Calculations on Al on the Si site in low quartz (SiO2) (in its lowest form at each charge) with HSEsol (remark: not checked against measurements) yield a relaxation volume in charge state 0 of 8.3 Å^3.
With binary-encounter-Bethe (BEB) theory on Hartree-Fock orbitals with an ωB97M-V threshold, we obtain for gaseous SiH(NCO) (name: hydrido(isocyanato)silicon) (remark: not checked against measurements) a Maxwell-averaged electron ionisation rate coefficient ⟨σv⟩ at T_e = 2 eV of 3e-16 m³/s, a Maxwell-averaged electron ionisation rate coefficient ⟨σv⟩ at T_e = 3 eV of 2e-15 m³/s, a Maxwell-averaged electron ionisation rate coefficient ⟨σv⟩ at T_e = 5 eV of 1.2e-14 m³/s and a Maxwell-averaged electron ionisation rate coefficient ⟨σv⟩ at T_e = 10 eV of 5.5e-14 m³/s.
Calculations on an inhibitor layer of methanesulfonic acid (bound by MeSO3H → CH3SO3* + ½ H2) on clean (110) facet of W (1.48 nm² cell) with RPBE//r²SCAN+rVV10 (remark: r2SCAN+rVV10 missed its lab check on layers' densities and losses) yield a mean reaction energy of the molecules added between 4 and 4.7 per nm² of -0.30 eV, a mean reaction energy of the molecules added between 4.7 and 5.4 per nm² of 0.24 eV, a mean reaction energy of the molecules added between 5.4 and 6.1 per nm² of 1.80 eV and a mean reaction energy of the molecules added between 6.1 and 6.7 per nm² of 3.97 eV.
Calculations on polar orthorhombic (Pca21) Hf0.5Zr0.5O2 with Al on 6.25% of the cation sites and compensating vacancies on 1.56% of the O sites (stress-free, one quasi-random Hf15Zr15Al2O63 cell, uniform polarization reversal with the polar and spacer layers swapping roles) with DFT (LDA) (remark: not checked against measurements) yield an energy barrier to polarisation reversal, ΔE_b of 44.0 meV per formula unit, an energy offset of the reversed-polarization state from the starting state, without dopant migration of 26.8 meV per formula unit and a half of the polarisation reversal 2P_s along the c-axis of 47.1 μC cm⁻².
With ωB97M-V//r²SCAN+rVV10, we obtain for HNMe2 adsorbed on bare bixbyite Y2O3(111) (coverage 0.52 per nm², intact) an adsorption energy, negative when adsorption is favourable of -1.29 eV.
Calculations on the aqueous cleavage of the Al-O bond of Al(OH)F(H2O)-OAl(OH)2(H2O) (a cluster model of Al2O3) by HF (3 further explicit waters, etchant at 1 mol/L, a path on which the metal first binds the new group) with LC-ωPBE-D3(BJ)/SMD//B3LYP-D4 (remark: this method missed its lab check; includes the metal's uptake of water; the metal may hold too few waters; forms with a further bridge, which can be much lower, were left out) yield a reactant-complex free energy at 25 °C, referenced to the free reactants of -37.3 kJ/mol, a G_rel of the Al–F bond-forming, H-transfer transition state TS1 (25 °C, zero at separated reactants) of 21.6 kJ/mol, a G(intermediate) − G(separated reactants) at 25 °C (bond intact, new non-aqua ligand on the metal) of -67.5 kJ/mol, a Gibbs energy of the Al–O cleavage transition state (TS2) at 25 °C measured from the reactants at infinite separation of -16.3 kJ/mol and a G(product complex) − G(separated reactants) at 25 °C of -52.9 kJ/mol.
With B2GP-PLYP-D3(BJ)//ωB97X-D3(BJ), we obtain for the AlH(OH2) + H⁺ + 2e⁻ channel in the electron ionization of gas-phase AlH2(OH2) (remark: not checked against measurements; a structure keeps a stray imaginary mode) a thermochemical reaction threshold ΔE(0 K) of 15.86 eV.
Calculations on interstitial Ag in o-HfO2 [Pca21, No. 29] (in the lowest form on its migration path) with DFT-HSE06 (remark: a rival form or path lies close; not checked against measurements) yield a relaxation volume in charge state 0 of 18.2 Å^3.
Calculations on gaseous [(GaH3)2]⁻ (doublet, rearranged, anion of: gallium trihydride dimer) with ωB97X-D3(BJ) yield a Ga–Ga interatomic distance of 2.725 angstrom and a Ga-H distance (min.) of 1.597 angstrom.
Calculations on an unsupported (111) film with a thickness of 3.07 nm, made of CoSi2 [Fm-3m, No. 225] (30 atomic layers, both faces Si-terminated and cut 0.77 Å above the next Co layer, with 8.2 F atoms/nm² adsorbed in an ordered layer on the top face, 300 K, current along [10-1], by projection on atomic spheres) with DFT-r2SCAN yield a proportion of the total ballistic conductance G_bal in atomic plane 24 from the top (a plane of silicon) of 1.1 %, a proportion of the total ballistic conductance G_bal in atomic plane 25 from the top (a plane of silicon) of 1.2 %, a proportion of the total ballistic conductance G_bal in atomic plane 26 from the top (a plane of cobalt) of 8.2 %, a proportion of the total ballistic conductance G_bal in atomic plane 27 from the top (a plane of silicon) of 1.1 %, a proportion of the total ballistic conductance G_bal in atomic plane 28 from the top (a plane of silicon) of 1.4 % and a proportion of the total ballistic conductance G_bal in atomic plane 29 from the top (a plane of cobalt) of 10.7 %.
Calculations on Pt on the Ga site in GaN (neutral, 3 unpaired electrons, 1e20 defects/cm³) with PBEsol (partly with r²SCAN force constants) + T-matrix and Boltzmann transport (remark: the same calculation in r2SCAN missed its lab check; leaves out scattering by the defect's spin or reorientation) yield a κ_L (⊥ c, 300 K) of 89.1 W m-1 K-1 and a c-axis lattice thermal conductivity κ_L at room temperature of 88.7 W m-1 K-1.
With r²SCAN+rVV10, we obtain for single Fe adatom on a free-standing pristine 1T-PtSe2 monolayer (at the transition state for passing through) an absolute out-of-plane displacement from the sheet mid-plane of 2.47 angstrom, a Fe Bader charge of 0.72 e, a shortest iron–selenium distance of 2.34 angstrom, a shortest iron–platinum distance of 2.58 angstrom and an E_def(sheet) of 0.64 eV.
Calculations on Ti solute atom at an Si lattice site, coherent TB on (111), in SiC [F-43m, No. 216] (a rotation twin, charge 0) with DFT-r2SCAN (remark: not checked against measurements) yield a segregation energy at the site closest to the fault plane (negative = bound) of 0.014 eV, a minimum segregation energy among sites near the fault, negative if attractive of -0.080 eV and a change in fault energy per 1% of sites, estimated for a dilute random solid solution of -0.6 mJ/m².
With HSE06 on r²SCAN geometries, we obtain for an O atom (neighbours Ga at 1.87 Å (which has 4 O), Ga at 1.94 Å (5 O), Zn at 1.99 Å (6 O), Ga at 2.17 Å (4 O); 2.43 Å from the defect) at interstitial H (charge -1; as H on metal; nearest metals Ga at 1.6 Å, Ga at 2.2 Å, In at 2.2 Å, Ga at 2.8 Å and Zn at 3.0 Å) in amorphous InGaZnO4 (cooled at 270 K/ps) (remark: such values missed their lab check; a learned potential made the glass; usually not the lowest form at this charge) a NQCC C_Q for ¹⁷O of -3.35 MHz and an electric-field-gradient (EFG) asymmetry η of 0.82.
With rev-vdW-DF2, we obtain for solid Ti(C12H20N)(C7H7) (C12H20N has SMILES CC(C)(C)c1ccc(C(C)(C)C)[n-]1, C7H7 has SMILES C1=CC=C[CH-]C=C1) (molecular crystal, space group P21/c, 4 formula units per primitive cell, hypothetical packing copied from the Zr analogue) a calculated density of 1.255 g/cc and a unique-axis cell parameter of 28.924 angstrom.
Calculations on SiBrI2 adsorbed on Si/Ti-terminated C54-TiSi2(131) (axes a < b < c) with rev-vdW-DF2 (remark: this method missed its lab check; some starts fell apart, so it may be short-lived) yield a formation energy relative to HBr(g), SiH4(g), HI(g) and H2(g) of -4.88 eV.
With ωB97X-D3(BJ), we obtain for gaseous GaF(OH)⁺ (singlet, cation of: fluoro(hydroxo)gallium) a harmonic frequency 1 of 6 (lowest to highest) of 172 1/cm, a harmonic frequency 2 of 6 (lowest to highest) of 188 1/cm, a harmonic frequency 3 of 6 (lowest to highest) of 727 1/cm, a harmonic frequency 4 of 6 (lowest to highest) of 830 1/cm, a harmonic frequency 5 of 6 (lowest to highest) of 942 1/cm and a harmonic frequency 6 of 6 (lowest to highest) of 3794 1/cm.
Calculations on the gas-phase dissociative ionization e⁻ + BMe(NH2) → BMe⁺ + NH2 + 2 e⁻ with ωB97M-V//ωB97X-D3(BJ) (remark: not checked against measurements) yield a thermochemical reaction threshold ΔE(0 K) of 13.28 eV.
Calculations on the reaction Ru(Me-amd)2(CO)* → Ru(Me-amd)(CO)* + Me-amd* on Ru(10-15) (Me-amd: N,N'-dimethylacetamidinate) with r²SCAN+rVV10//rev-vdW-DF2 (remark: this method puts whole depositions too far uphill) yield a ΔE_rxn (species adsorbed separately) of -0.75 eV.
Calculations on Hf(OMe)4 adsorbed on bare α-MoO3(010) (coverage 0.77 per nm², intact) with r²SCAN+rVV10 (remark: not checked against measurements; counts from the monomer, though the vapour can be largely dimers) yield an adsorption energy, negative when adsorption is favourable of -0.58 eV.
Calculations on the reaction cyclo[C(CH2CH3)(SiH)CHCHCHCH]* → (EtCp)* + SiH* on Ni/Si-terminated NiSi(010) (axes b < a < c) with harmonic transition-state theory on r²SCAN+rVV10//rev-vdW-DF2 (remark: the same calculation in rev-vdW-DF2 missed its lab check on barriers) yield a log10(k_1/s⁻¹), forward step, T = 200 °C of 4.6, a log10(k_1/s⁻¹), forward step, T = 300 °C of 6.1, a log10(k_1/s⁻¹), forward step, T = 400 °C of 7.2 and a log10 k_b (s⁻¹ per site, unit coverages) at 300 °C of 2.0.
With a collision-limit estimate on ωB97M(2)//PBE0-D3(BJ), we obtain for the gas-phase reaction ZrCl3(OMe) → ZrCl2(OMe) + Cl (remark: not checked against measurements) an upper-limit estimate of log10(k_∞ / s⁻¹) at T = 200 °C of -35.4, an upper-limit estimate of log10(k_∞ / s⁻¹) at T = 300 °C of -26.1 and an upper-limit estimate of log10(k_∞ / s⁻¹) at T = 400 °C of -19.6.
Calculations on an O atom (bonded to 3 Ga; 2.58 Å from the defect) at interstitial H (charge -1; as H on metal; nearest metals Ga at 1.7 Å, Ga at 1.8 Å, Ga at 2.6 Å, Ga at 3.2 Å and Ga at 3.4 Å) in Ga2O3 (amorphous) with DFT-r2SCAN (remark: not checked against measurements; a learned potential made the glass; usually not the lowest form at this charge; without the cell's charged background, about 0.2 eV higher per unit of positive charge; with the core hole its sign may differ) yield an initial-state O 1s core-level binding energy shift relative to the O average in the defect-free film of -0.48 eV and an O 1s binding energy shift without final-state effects, relative to the same atom in the absence of the defect of -0.05 eV.
With CCSD(T)//ωB97X-D3(BJ), we obtain for the dissociative attachment of a free electron to SiFI3 (gas phase, products SiI3⁻ and F) (remark: not checked against measurements) a thermochemical reaction threshold ΔE(0 K) of 2.91 eV.